DFT results

Within r²SCAN+rVV10, cubic PaCsS<sub>3</sub> [Pm-3m, cubic] is found to have a compression modulus of 70 GPa. trigonal GaTi<sub>6</sub>C<sub>5</sub>Sb [P3m1, trigonal] was studied in PBEsol, where its compression modulus equals 183 GPa. Within r²SCAN, monoclinic Sn<sub>22</sub>GdSbO<sub>48</sub> [Cm, monoclinic] is found to have a compression modulus of 203 GPa. Within r²SCAN, tetragonal Ir<sub>2</sub>Mg<sub>2</sub>Sc [I4/mmm, tetragonal] is found to have a compression modulus of 105 GPa. Within r²SCAN, orthorhombic BiSn<sub>2</sub>Pt<sub>3</sub>Hf<sub>2</sub>Lu [C222<sub>1</sub>, orthorhombic] is found to have a compression modulus of 132 GPa. orthorhombic Ti<sub>2</sub>Th<sub>2</sub>La<sub>2</sub>TlKO<sub>12</sub> [Pmma, orthorhombic] was studied in r²SCAN, where its compression modulus equals 99 GPa. Within r²SCAN+U, monoclinic IrCo<sub>7</sub>As<sub>16</sub>O<sub>48</sub> [C2/m, monoclinic] is found to have a compression modulus of 170 GPa. Within r²SCAN, orthorhombic HfCa<sub>2</sub>O<sub>4</sub> [Pbam, orthorhombic] is found to have a compression modulus of 136 GPa. rhombohedral Co<sub>6</sub>GeSi [R-3m, rhombohedral] was studied in r²SCAN, where its compression modulus equals 212 GPa. Within r²SCAN, tetragonal Al<sub>2</sub>ZnW [I4/mmm, tetragonal] is found to have a compression modulus of 165 GPa. Within r²SCAN, tetragonal Al<sub>5</sub>BeZn<sub>5</sub>Mg<sub>4</sub>Li<sub>4</sub>NaTe<sub>20</sub> [I-4, tetragonal] is found to have a compression modulus of 37 GPa. Al2SbAs [P63mc] was studied in r²SCAN+rVV10, where its compression modulus equals 65 GPa. monoclinic Hg<sub>2</sub>Ag<sub>2</sub>SiSe<sub>3</sub>S<sub>2</sub> [C2, monoclinic] was studied in r²SCAN, where its compression modulus equals 42 GPa. Within r²SCAN, rhombohedral In<sub>5</sub>Pt<sub>3</sub> [R-3m, rhombohedral] is found to have a compression modulus of 118 GPa. tetragonal scandium monosilicide [I4<sub>1</sub>/amd, tetragonal] was studied in r²SCAN, where its compression modulus equals 106 GPa. orthorhombic Sr<sub>2</sub>LiSi<sub>3</sub> [Fddd, orthorhombic] was studied in r²SCAN, where its compression modulus equals 48 GPa.